DFT (r2SCAN) run on Cu8Ge3Ni (11-21) surface (space group P63, hexagonal), NSP calculation finished: E_surf = 1.17 J/m2
r2SCAN+rVV10 run on ordered Ba1.5Sr1.5BiN (10-10) surface (space group P63/mmc, hexagonal) finished: E_surf = 0.71 J/m2
DFT (r2SCAN) run on CuGa2LiO4 (10-1) surface (space group Pc, monoclinic) finished: E_surf = 1.16 J/m2
r2SCAN+rVV10 run on PS2SeTl (110) surface (space group Immm, orthorhombic) finished: E_surf = 0.19 J/m2
DFT (r2SCAN) run on Be2ClP (110) surface (space group Pna21, orthorhombic) finished: E_surf = 0.47 J/m2
DFT-PBEsol run on Al9Co2La (11-21) surface (space group P6/mmm, hexagonal), NSP calculation finished: E_surf = 1.47 J/m2
r2SCAN+rVV10 run on F6SbTl (01-12) surface (space group R-3, rhombohedral) finished: E_surf = 0.24 J/m2
DFT (r2SCAN) run on Ca3O8V2 (31-1) surface (space group C2/m, monoclinic) finished: E_surf = 0.74 J/m2
DFT (r2SCAN) run on Ba9O2Pd6 (10-10) surface (space group P-62m, hexagonal) finished: E_surf = 0.31 J/m2
DFT (r2SCAN) run on Pd5Cu2Ga (space group P4/mmm), (112) surface finished: E_surf = 1.48 J/m2
DFT (r2SCAN) run on Ti3AlN (space group Cmcm), (131) surface finished: E_surf = 2.34 J/m2
DFT (r2SCAN) run on AsS3Sc3 (210) surface (space group P41, tetragonal) finished: E_surf = 0.67 J/m2
DFT (r2SCAN) run on MnGe2O6 (space group Pbcn), (110) surface finished: E_surf = 1.46 J/m2
DFT (r2SCAN) run on Hf2InNi2Sb (213) surface (space group I-42d, tetragonal), NSP calculation (remark: may be polar) finished: E_surf = 2.02 J/m2
DFT (r2SCAN) run on Ni2Pd3 (110) surface (space group C2/c, monoclinic) finished: E_surf = 1.77 J/m2
DFT (r2SCAN) run on Ge3O8Zn2 (11-2) surface (space group C2/c, monoclinic) finished: E_surf = 1.08 J/m2